cubic platinum dialuminide (PtAl2) (Fm-3m, cubic), vacancy-mediated migration of titanium, on the Al sublattice, in a pair with one Al vacancy | RPBE on r2SCAN geometries (remark: not checked against measurements) | solute-vacancy binding energy (positive if they attract) 0.10 eV
hexagonal aluminum nitride (AlN) (P6_3mc, hexagonal), brittle cleavage along a (10-10) sheet of Sn solutes occupying Al lattice sites, wurtzite, 1.62 Sn atoms/nm² (1 per 4 primitive surface cells), charge-neutral supercell, cleaved across an interlayer spacing of 1.79 Å, both faces terminated by Al and N | DFT (r2SCAN) | rigid separation energy (rigidly separated, far apart) 5.224 J/m²
amorphous InGaZnO4, reaction Zn-O + NH3 → Zn-NH2 + H-O of one molecule with one Zn-O bond, at the bond with the lowest transition state found | rev-vdW-DF2 on r2SCAN+rVV10 geometries (remark: barely checked against measurements; a learned potential made the glass; probably about 0.2 eV too low, to judge by coupled cluster on molecules; the search is unsure in glasses with a metal; the molecule may have easier ways to react; the attacked bond doesn't fully break; a higher saddle may lie on the way; includes the molecule's move from another atom, where it may react more easily) | activation barrier (from the molecule's lowest state beside the bond) 0.77 eV
bixbyite indium oxide, nitrogen-tin pair (N_O–Sn_In), charge +1, spin 1/2, on the In site with 6 O at a mean 2.18 Å, about C1 symmetry, nucleus: In with 5 O at 2.13 to 2.33 Å and 1 N at 2.22 Å, 2.22 Å from the atom with the most spin | DD-PBE0 on HSE06 geometries (remark: the isotropic part lacks core polarization) | isotropic ¹¹⁵In hyperfine coupling a -140 MHz | axial ¹¹⁵In hyperfine coupling b (A∥ = a + 2b) -3.27 MHz
alpha-quartz SiO2 (P3221), Zr on Si's site next to interstitial Li, in its lowest form at each charge | DFT (r2SCAN) (remark: not checked against measurements) | lowest principal value of the elastic dipole (positive if it expands the crystal) (charge +1, Fermi level at the valence band top) 0.7 eV | middle principal value of the elastic dipole (positive if it expands the crystal) (charge +1, Fermi level at the valence band top) 2.8 eV | highest principal value of the elastic dipole (positive if it expands the crystal) (charge +1, Fermi level at the valence band top) 12.6 eV
m-zirconia, yttrium-hydrogen pair (Y_Zr–H_i), charge +1, spin 1/2, about C1 symmetry, nucleus: Zr with 7 O at 2.08 to 2.19 Å, 2.08 Å from the atom with the most spin | DD-PBE0 on HSE06 geometries (remark: a lower, rearranged state exists; the isotropic part is numerically unsure by about 3 MHz; the isotropic part lacks core polarization) | isotropic ⁹¹Zr hyperfine coupling a 11.4 MHz
orthorhombic intermetallic Cu3Al (Pmmn, orthorhombic), unsupported (010) film with a thickness of 0.39 nm, made, a shorter than b, 3 atomic layers, Al/Cu-terminated on both faces, 300 K, current along [001] | PBEsol on rescaled r2SCAN geometries (remark: not checked against measurements) | ballistic conductance per width 4.20 G₀/nm | ballistic conductance per cross-sectional area 0.846 ×10¹⁵ S/m² | ratio to the bulk's ballistic conductance per area 0.884 | ratio to the bulk's conductivity (at the same constant relaxation time) 0.731
AbbA BccB In2SeTe homobilayer of GaSe-type layers, sequence Se-In-In-Te / Te-In-In-Se from the bottom up, stacking sequence read from the bottom up, capital letters denote anions | optB86b-vdW (remark: not checked against measurements; sensitive to the choice of valence shells) | interlayer spacing between the facing atomic planes 3.276 Å